{"compound": "amorphous Si3N4 with 4.3 NH2 and 4.3 NH per nm²", "system": "reaction N-H* + Ru(C6H6)(chd) → N-Ru(C6H6)(chd·H)* (Ru(C6H6)(chd) = (benzene)(1,3-cyclohexadiene)ruthenium) at a full inhibitor layer of acetic acid (bound by AcOH + NH2* → C2H3O2* + NH3; 4.3 per nm²), less one molecule per cell,, 1.16 nm² cell", "method": "r²SCAN+rVV10", "remark": "not checked against measurements; a spectator ligand has slipped on or left its metal; its edge-sharing tetrahedra may be unusually reactive; one patch of a glass that a learned potential made; the slab has a lower form", "apparent activation energy relative to the separated reactants [eV]": 1.20, "activation energy from the adsorbed state [eV]": 2.07, "shift of the transition-state energy by the inhibitor, inhibited less uninhibited surface, each at its best site [eV]": 0.27, "reaction energy before product desorption, relative to the separated reactants [eV]": 0.31}
{"compound": "non-crystalline SiO2 with 4.1 surface OH groups per square nanometer", "system": "reaction Ru(tmm)(CO)3 → Ru(tmm)(CO)2* + CO (Ru(tmm)(CO)3 = tricarbonyl(trimethylenemethane)ruthenium) at a full inhibitor layer of benzotriazole (bound by benzotriazole + OH* → C6H4N3* + H2O; 2.1 per nm²), less one molecule per cell,, surface cell area 1.45 nm²", "method": "r²SCAN+rVV10", "remark": "not checked against measurements; a lower path may exist; from a constrained structure, not a true saddle; one patch of a glass that a learned potential made; the reference layer relaxed to a lower form; the slab has a lower form", "apparent activation energy relative to the separated reactants [eV]": 1.45, "activation energy from the adsorbed state [eV]": 2.19, "shift of the transition-state energy by the inhibitor, inhibited less uninhibited surface, each at its best site [eV]": 0.42}
{"compound": "bare Ru(0001) slab", "system": "reaction RuCpEt(CO)2 → Ru(C5H5)Et(CO)* + CO* (RuCpEt(CO)2 = dicarbonyl(cyclopentadienyl)(ethyl)ruthenium) at a full inhibitor layer of acetic acid (bound by AcOH → C2H3O2* + ½ H2; 7.6 per nm²), less one molecule per cell,, surface cell area 1.57 nm²", "method": "rev-vdW-DF2//r²SCAN+rVV10", "remark": "not checked against measurements; a structure isn't fully relaxed; from a constrained structure, not a true saddle", "apparent activation energy relative to the separated reactants [eV]": 2.29, "activation energy from the adsorbed state [eV]": 2.72, "shift of the transition-state energy by the inhibitor, inhibited less uninhibited surface, each at its best site [eV]": 4.95}